{"compound": "cubic perovskite lead hafnium oxide", "method": "DFT-LDA", "directionally averaged hole effective mass (harmonic mean) [m₀]": 0.443}
{"compound": "SiGe", "space_group": "P3m1", "system": "at 4 GPa", "method": "DFT (PBEsol)", "remark": "doubtful: the gap is so narrow that the bands may be inverted", "directionally averaged hole effective mass (harmonic mean) [m₀]": 0.169}
{"compound": "rutile germanium(IV) oxide", "space_group": "P42/mnm, No. 136", "system": "+1% uniaxial strain along [001]", "method": "DFT (PBEsol)", "directionally averaged hole effective mass (harmonic mean) [m₀]": 1.271, "elastic strain energy [meV/atom]": 1.195, "uniaxial tensile stress (negative in compression) [GPa]": 3.997}
{"compound": "tetragonal YOCl", "space_group": "P4/nmm", "method": "DFT (PBE)", "directionally averaged hole effective mass (harmonic mean) [m₀]": 0.972}
{"compound": "monoclinic In6P5As", "space_group": "Pm, No. 6", "method": "DFT (PBEsol)", "directionally averaged hole effective mass (harmonic mean) [m₀]": 0.081}
{"compound": "rorisite (CaFCl)", "system": "+2.4% biaxial strain in the (100) plane", "method": "revPBE", "remark": "doubtful", "directionally averaged hole effective mass (harmonic mean) [m₀]": 5.987}
{"compound": "γ-gallium monoselenide", "space_group": "R3m, No. 160", "system": "-2% biaxial strain in the (0001) plane", "method": "PBE+D3", "directionally averaged hole effective mass (harmonic mean) [m₀]": 0.280, "elastic strain energy [meV/atom]": 7.176, "average in-plane stress (tensile positive) [GPa]": -2.298, "measured": "GaSe (phase not stated): hole mass = 0.5 m_e (density-of-states, approximate value, p-type, Hall constant)"}
{"compound": "tetragonal CaZrO3 (calcium zirconium trioxide)", "space_group": "P4mm, No. 99", "method": "AM05", "remark": "doubtful", "directionally averaged hole effective mass (harmonic mean) [m₀]": 1.624}
{"compound": "tetragonal HfZr2GeO8", "space_group": "P-4m2, No. 115", "system": "at 10 GPa", "method": "GLLB-SC", "remark": "doubtful", "directionally averaged hole effective mass (harmonic mean) [m₀]": 1.603}
{"compound": "Pb3Zn2S3Se2", "space_group": "Cm", "method": "mBJ", "directionally averaged hole effective mass (harmonic mean) [m₀]": 0.982}
{"compound": "tetragonal ordered AlSb0.25As0.5P0.25", "space_group": "P-42m, No. 111", "method": "DFT-LDA", "directionally averaged hole effective mass (harmonic mean) [m₀]": 0.235}
{"compound": "HAlO2", "space_group": "Pa-3", "system": "+0.8% uniaxial strain along [001]", "method": "DFT-LDA", "directionally averaged hole effective mass (harmonic mean) [m₀]": 1.081}